Computed values

Formula	Space group	Functional	Remark	Magnetization M [Bohr magnetons per atom]
Ti2IrCuSn2	I-42d, #122	r²SCAN	-	0.00
CdGe2I6	P-31m, #162	r2SCAN+D4	-	0.00
Ba2Se2S	Cc, #9	r2SCAN+rVV10	-	0.00
TlBi(PO4)2	C2/m	r2SCAN+rVV10	-	0.00
chalcopyrite CuGaTe2	I-42d, #122	HSE06	-	0.00
PbSnO3	R-3, #148	r2SCAN+rVV10	-	0.00
BaAgSF	P4/nmm, #129	r²SCAN	-	0.00
SrSn2S3	I4/mmm, #139	r²SCAN	-	0.00
Ti2Ta2Al2C5	R-3m	r²SCAN	-	0.00
TiBH	R-3m, #166	GGA-PBEsol	-	0.00
Ba3Ta2O7	I4/mmm, #139	r²SCAN	-	0.00
PbZrW2S6	P6_3/m, #176	r²SCAN	-	0.00
RbTa2AsS2	P63/mmc	r2SCAN+rVV10	-	0.00
Si(BO3)Cl	Cc, #9	r2SCAN+rVV10	-	0.00
NaScO2	P63/mmc	r²SCAN	-	0.00
CsHgSbSe3	P2_1/c, #14	r2SCAN+rVV10	-	0.00
Rb4HfO4	P-421c	r²SCAN	-	0.00
Ca3InP3	Pnma, #62	r²SCAN	-	0.00
ZrOsGe	P-62m	r²SCAN	-	0.00
Ge3SiO8	C2/m	r²SCAN	-	0.00
HfSnO4	Cmmm, #65	r²SCAN	-	0.00
CuBe2O2F	R-3m	r²SCAN	-	0.00
LiTiBi	P4/nmm	r2SCAN+rVV10	-	0.00
ZrAgAu	I4mm, #107	r²SCAN	the magnetic order is undecided	0.13
LaRhGe	P4/nmm, #129	r2SCAN+rVV10	-	0.00
AcPt2Sn2	I4/mmm, #139	r²SCAN	-	0.00
Heusler Ni2ZrGa	Fm-3m	GGA-PBE	-	0.00
LiScZrTe4	P3m1	r2SCAN+D4	-	0.00
LiBe4AlN4	P2_1/m, #11	r²SCAN	-	0.00
chalcopyrite ZnSiSb2	-	r²SCAN	-	0.00
Mg(NH2)2	I-42d	r2SCAN+rVV10	-	0.00
ScNiGa4	Cmcm	r²SCAN	-	0.00